Simulation summary

Formula	Symmetry	System	Theory	Remark	Result
heavily sulfur-doped AlSb (F-43m, 1.1×10²¹ dopant atoms/cm³ on 6.25% of the antimony sites)	-	periodic array of neutral dopants, at the undoped r2SCAN+rVV10 lattice, no spin-orbit coupling	LAK on r²SCAN geometries	not checked against measurements; its carriers are neither clearly free nor bound	valence-band shift ΔE_v relative to the undoped crystal, aligned at the host cores -0.102 eV; Bloch character retained by the valence band edge 90 %; VBM weight on S 1.1 %; valence band edge spin splitting (minority minus majority) 0.004 eV
a-HfO2 with OH coverage of 6.7 nm⁻²	-	surface O atom (bonded to 2 H and Hf; donating an H bond to O; 3.0 Å below the adsorbate-free surface's top heavy atom) beside reacted SiBr4 (split into Br3Si (on O) and Br (on Hf)), coverage 0.84 per nm²	HSE06 ΔSCF on r²SCAN+rVV10 geometries	its lab check passed, but had no case like this; one small patch, and a learned potential made the glass; other products may be lower	E_B(O 1s) (adsorbate-free surface E_vac = 0, calibrated to one experimental line) 537.39 eV; O 1s CLS relative to the substrate component 3.04 eV
ZrSiO4	I41/amd	N on O's site next to a vacancy of O, charge +3, atom: O with 1 N at 1.56 Å, 1 Si at 1.72 Å and 1 Zr at 2.18 Å, 1.6 Å from the defect	r²SCAN ΔSCF	such values missed their lab check	O 1s BE shift vs. pristine crystal 2.95 eV; O 1s BE shift due to initial-state effects, relative to the perfect lattice 3.25 eV; final-state term of the O 1s CLS (referenced to the defect-free bulk) -0.30 eV
zinc-blende GaAs	F-43m	Fe on Ga's site next to a vacancy of Ga, in the lowest form on its migration path	PBEsol	the same calculation in r2SCAN missed its lab check	lowest of the three principal elastic dipole components, charge -3, Fermi level pinned to the VBM (positive = lattice dilation) -10.0 eV; intermediate principal value of the elastic dipole tensor (positive = expansive) for charge state -3, Fermi level at the VBM -9.1 eV; largest elastic dipole eigenvalue at charge -3, Fermi energy at the valence-band maximum (positive if the lattice expands) -8.4 eV
Ruddlesden-Popper Sr5Ti4O13 with 4 Ba for Sr in 2 formula units	-	lowest arrangement found, stress-free, space group Fmm2	r²SCAN+rVV10	not checked against measurements	fraction of O character at the top of the valence band 0.99; relative contribution of Ti orbitals to the CB edge 0.95
polar o-ZrO2 co-doped on the cation sublattice with Mg (6.25%) and Mo (6.25%)	-	stress-free, one quasi-random Zr28Mg2Mo2O64 cell, uniform polarization reversal through the tetragonal structure	r2SCAN	not checked against measurements	switching barrier E_b 19.0 meV per formula unit; energy of the polarization-reversed state with respect to the starting state, for a fixed dopant arrangement -0.4 meV per formula unit; half the switched polarization along c 49.3 μC cm⁻²
wet-etch step in which H3PO4 in water breaks the Cd-S bond of the CdS cluster model Cd(OH)(H2O)2-SH	-	3 further explicit waters, etchant at 1 mol/L, direct path with no adduct	r²SCAN-D4/SMD//B3LYP-D4	this method missed its lab check; the change with temperature is unreliable; the metal has fewer neighbors than in many solids, so may react far more easily than its film; the metal may hold too few waters; ωB97M-V's barriers on metals are below measured ones	log10 of the Eyring rate constant per bond (s⁻¹) at 80 °C and 1 M etchant 5.8; log10 of the Eyring rate constant per bond (s⁻¹) at 160 °C and 1 M etchant 7.3
β-Si3N4(0001) with 6.0 NH2 and 6.0 NH per nm²	-	reaction N-H* + Mg(EtCp)2 → N-Mg(EtCp)* + EtCpH (first ligand exchange), 1.50 nm² cell	r²SCAN+rVV10	-	d_Mg–N (newly formed bond, final state) 2.01 Å
a shorted capacitor of wurtzite Al0.86Sc0.14N (0001) between Al(111) electrodes	-	8 cation planes thick, ordered alloy with zigzag chains of the rarer cation, fcc Al strained to fit the film, abrupt single-domain model	RPBE on r²SCAN+rVV10 geometries	the same calculation in HSE06 missed its lab check; an electrode reconstructed	electron barrier height for polarization directed away from the interface 1.18 eV; electron injection barrier at the electrode to which the polarization points 1.40 eV; depth of the valence-band maximum below the electrode Fermi level (P away from the interface) 2.38 eV; Schottky barrier for holes Φ_Bp (P toward the contact) 2.15 eV
InGaZnO4	-	knocked-on oxygen atom, layered, Ga/Zn-ordered structure, axes b < a < c, bonded to 3 In and 1 Zn, 182-atom cell at 0 K, kicked along [0.04 1 0.49], 31° from pointing at a bonded neighbour, on a line that passes 1.1 Å from the O atom 2.6 Å ahead	r²SCAN molecular dynamics	-	maximum kinetic energy of any atom other than the PKA at a recoil energy of 11.9 eV 1.6 eV; maximum kinetic energy of any atom other than the PKA at a recoil energy of 17.2 eV 2.2 eV
Sb2Te3	-	knocked-on tellurium atom, tetradymite structure, bonded to 3 Sb, 140-atom cell at 0 K, at r2SCAN+rVV10's lattice, kicked about 3° off the line of one of its bonds, towards that neighbour, 3° from pointing at a bonded neighbour, 53° from the c axis, on a line that passes 0.2 Å from the Sb atom 3.0 Å ahead, one trajectory after a recoil of 35.7 eV	HSE06 on r²SCAN geometries	not checked against measurements	maximum potential energy along the trajectory relative to the perfect crystal 18.57 eV
HfN	Fm-3m	randomly placed Ru atoms on Hf sites, 12.0 per 100 lattice sites, or 24% of the Hf sites, atoms at rest, averaged over directions	r²SCAN + Kubo-Greenwood on PBEsol geometries	the true value may be far higher, owing to localization; not fully relaxed	residual resistivity ρ_0 537 μΩ-cm; specific residual resistivity of the defects ρ_0/c 45 μΩ cm per % of sites